DFT results

We ran optB86b-vdW on r2SCAN geometries on beryllium in an interstitial position in Rh1 Si1 (Pnma) (remark: not checked against measurements) and found that its E_sol(Be) vs. bulk Be is 0.28 eV.